DFT results

According to vdW-DF2, the (001) face of Pd₄Te in P4̄2₁c, tetragonal (11.5 Å film) (remark: doubtful: it includes the strain energy of another functional's geometry) has a surface energy of 0.6 J m⁻².
At the BEEF-vdW level, CoPt₂Cu in R3̄m, rhombohedral shows a magnetic moment of 0.6 μ_B/atom.
At the GGA-PBEsol level, H on the O site (H(O)) (site 3 of 4) in YLuGe₂O₇ in C2, monoclinic (1 in 21) shows a theoretical maximum gap around the Fermi energy of 2.467 eV and a theoretical gap between the highest occupied and lowest unoccupied levels of 0.000 eV.
At the r²SCAN level, the (112̄0) face of BaPt₂In in R3̄m, rhombohedral (9.3 Å film) shows a theoretical Eg of 0.0 eV.
According to DFT-LDA, PbSi₈C in Cm, monoclinic has an electronic density of states near the Fermi level (within about 0.4 eV) of 0.199 states/eV per atom.
At the r²SCAN level, LiScPb2O6 in R3 shows a length of lattice vector a of 5.461 Å and a unit-cell parameter c of 14.58 Å.
According to r²SCAN, N on the S site (N(S)) (site 2 of 3) in Mg₂Cd₃S₃Se₂ in Imm2, orthorhombic (1 in 9) has a length of lattice vector a of 4.137 Å, a lattice parameter b of 4.130 Å, a unit-cell parameter c of 28.98 Å, an average distance from the dopant site to its 4 nearest neighbors of 2.108 Å and a relative change in volume per atom of -3.224 %.
At the r²SCAN level, Sb on the Al site (Sb(Al)) in D03-ordered triiron aluminide (1 in 8) shows an electronic density of states near the Fermi level (within about 0.4 eV) of 0.775 states/eV per atom, a spin polarization near the Fermi level of -55.16 % and a max. atomic spin moment ms of 2.688 μB.
According to HSE, β-polonium has an electronic density of states near the Fermi level (within about 0.2 eV) of 0.440 states/eV per atom and a mean carrier speed at the Fermi energy of 20.34 10⁵ m/s.
At the DFT-LDA level, RaCa2As2 in P-3m1 shows a CBM effective mass of 0.56 m_0.
At the HSE level, PtBiSb in P213 shows an electronic density of states near the Fermi level (within about 0.4 eV) of 0.198 states/eV per atom.
According to PET-OMat-S (machine-learned potential), AgAuSb₂Te₂ in Cm, monoclinic has an atomic volume of 29 Å³/atom.